Computed values

tetragonal NaZn(OH)3 [P4_2bc, #106]; r2SCAN meta-GGA; formation energy from the elements: -1.37 eV atom⁻¹
orthorhombic Ba2SrPbS4 [Imma, #74]; r2SCAN+rVV10; average Ba Bader charge: 1.45 e; average Sr Bader charge: 1.53 e; average Pb Bader charge: 1.05 e; average S Bader charge: -1.37 e
NbVS2 [Pnma]; r2SCAN meta-GGA; shortest V–S distance: 2.34 Å; shortest Nb–S distance: 2.51 Å
monoclinic Ag3AsO4 [C2/c, #15]; r2SCAN meta-GGA; shear modulus: 13.7 GPa; Young's modulus E: 38.8 GPa; Poisson's coefficient ν: 0.41; mass per unit volume: 6.54 g/cm^3; modulus of hydrostatic compression: 66.5 GPa; universal elastic anisotropy index: 1.3 [experiment: Ag3AsO4 (P-43n): density = 6.66 g/cm³ (298 K)]
monoclinic BaSn2O3 [C2/c, #15]; r2SCAN meta-GGA; avg. Bader vol. (Ba): 26.0 Å^3; avg. Bader vol. (Sn): 25.3 Å^3; avg. Bader vol. (O): 16.3 Å^3
Ba2RhCuZn6 [Fm-3m]; r2SCAN meta-GGA; mass per unit volume: 6.21 g/cm^3
Pt2Te [C2/m]; r2SCAN meta-GGA; absorption cross section per unit volume of a small sphere in water from 400 to 700 nm: 14 μm²/μm³; absorption cross section per unit volume of a small sphere in water from 700 to 1350 nm: 3.6 μm²/μm³
monoclinic Mg3Hf2TiN6 [C2/m, #12]; HSE06 hybrid DFT; calculated energy band gap: 1.75 eV
monoclinic RbBeGaBr4 [P2_1/m, #11]; r2SCAN+rVV10; calculated energy band gap: 3.45 eV
monoclinic ordered Ba1.5Sr0.5Cu [C2/m, #12]; r2SCAN+rVV10 (remark: metallic, and in good metals electrons carry most of the heat); bulk modulus divided by modulus of rigidity: 1.61; speed of sound (longitudinal): 2.36 km s⁻¹; transverse sound velocity: 1.38 km s⁻¹; average speed of sound: 1.53 km s⁻¹; characteristic Debye temperature Θ: 130 K; minimum lattice thermal conductivity: 0.23 W m-1 K-1
monoclinic CuTcCl6 [C2/m, #12]; r2SCAN+U+rVV10; Curie–Weiss θ: -47 K
C18H32MnN2O8P2 [P-1]; r2SCAN+rVV10; bulk modulus divided by modulus of rigidity: 2.37; speed of sound (longitudinal): 4.33 km s⁻¹; transverse sound velocity: 2.25 km s⁻¹; average speed of sound: 2.52 km s⁻¹; characteristic Debye temperature Θ: 363 K; minimum lattice thermal conductivity: 1.1 W m-1 K-1